Formula	Symmetry	Case	Functional	B0 [GPa]	experiment
Ga2Ru	P4/mmm	-	SevenNet-l3i5 (machine-learned potential)	132	-
KBiO2	R-3m	-	MACE-MPA-0 (machine-learned potential)	67	-
CuAu-ordered GaAs₀.₅Sb₀.₅	P4̄m2	-	PBEsol	59	-
ordered Ga₀.₅Al₀.₅P₀.₂₅Sb₀.₇₅	R3m	-	MACE-MPA-0 (machine-learned potential)	54	-
body-centered cubic Nb	-	-	optB88-vdW	177	bulk modulus 170 GPa (bcc)
CdInGaTe4	P222	-	PBEsol	31	-
Al₂In₄P₅As	Pm	-	PET-OMAD-S (machine-learned potential)	68	-
ordered Ti₀.₅Zr₀.₅WSi₂	Pmm2	-	SevenNet-l3i5 (machine-learned potential)	132	-
CsCa4AsO3	P-6m2	-	MACE-MPA-0 (machine-learned potential)	35	-
NbBiLi₂O₆	P4/m	-	PBEsol	133	-
PdNaKH₄	I4̄m2	-	PET-OMAD-S (machine-learned potential)	18	-
ordered Cd₀.₅Zn₀.₅S₀.₅Se₀.₅	R3m	with the lattice vectors of HgZnSSe	PBE	51	-